compound; symmetry; system; method; remark; result
hydroxylated (-111) surface of monoclinic HfO2, bearing 2.3 terminal and 2.3 bridging OH groups per square nanometre; -; reaction W(CO)6 → W(CO)5* + CO (neutral ligand's displacement), 1.31 nm² slab cell; transition-state theory on HSE06-D3(BJ)//r2SCAN+rVV10; "not checked against measurements; a more strongly bound state lies off this path; the barrier may be largely the molecule's release from another site"; "log10 k_ads→TS (k in s⁻¹) at 100 °C -5.8; log10 k_ads→TS (k in s⁻¹) at 200 °C -1.8; log10 k_ads→TS (k in s⁻¹) at 300 °C 0.7; log10 k_ads→TS (k in s⁻¹) at 400 °C 2.5"
beta-SiC; -; H interstitial complexed with a P-for-Si substitution, 3C polytype, charge 0, C3v symmetry, local vibrational mode: the 3rd highest of 4 found about its light atoms, mostly of atoms other than the defect's H and P, 2-fold degenerate, in a phonon gap; RPBE at r2SCAN's lattice; "its lab check passed, but had no case like this; the defect has a further local mode, which wasn't calculated"; harmonic vibrational frequency 712 cm⁻¹
gas-phase addition of HF to RuO4 to form RuO3(OH)F; -; -; transition-state theory with Eckart tunneling on r2SCAN-D4//ωB97X-D3(BJ); "not checked against measurements; may be far slower at low pressure"; "log₁₀ of the rate coefficient in cm³ molecule⁻¹ s⁻¹ at 100 °C in the high-pressure limit -24.5; log₁₀ of the rate coefficient in cm³ molecule⁻¹ s⁻¹ at 200 °C in the high-pressure limit -22.0; log₁₀ of the rate coefficient in cm³ molecule⁻¹ s⁻¹ at 300 °C in the high-pressure limit -20.3; log₁₀ of the rate coefficient in cm³ molecule⁻¹ s⁻¹ at 400 °C in the high-pressure limit -19.1"
Ru; P63/mmc; randomly placed Ti atoms on Ru sites, 3.1 per 100 lattice sites; LDA on PBEsol geometries; -; g(EF), electronic density of states per atom at the Fermi level 0.79 states/(eV atom)
Y,Nb-codoped polar orthorhombic HfO2 (Pca2₁) with 6.25% Y and 6.25% Nb on the cation sites; -; coherent with the (001) plane of the polar phase at -2% biaxial strain, in its own most stable orientation, one SQS supercell (Hf28Y2Nb2O64); r2SCAN+rVV10; -; "effective coordination number of Y 6.8; average bond length of Y 2.254 Å; effective coordination number of Hf 6.7; average bond length of Hf 2.130 Å; effective coordination number of Nb 6.5; average bond length of Nb 2.043 Å"
NiAl intermetallic; Pm-3m, #221; constant hydrostatic P = 8 GPa, tension ∥ [100], other σij relaxed, σ and ε referenced to the state under P alone; RPBE; past the first instability in r2SCAN; σ_true at 37.5% tensile strain 29.6 GPa
the reaction BH3* + F* → BH2* + HF* on Pt(111); -; -; harmonic transition-state theory on r2SCAN+rVV10//rev-vdW-DF2; "the same calculation in rev-vdW-DF2 missed its lab check on barriers; only an estimate, as no saddle converged"; log10 of the backward rate constant in site⁻¹ s⁻¹ at 300 °C and unit coverages 6.5
gaseous CoCl(CO)2; -; name: dicarbonylchlorocobalt; binary-encounter-Bethe (BEB) theory on Hartree-Fock orbitals with an ωB97M-V threshold; not checked against measurements; "rate coefficient for ionization by electron impact (Maxwell–Boltzmann distribution, k_BT_e = 2 eV) 2.3e-16 m³/s; rate coefficient for ionization by electron impact (Maxwell–Boltzmann distribution, k_BT_e = 3 eV) 1.9e-15 m³/s"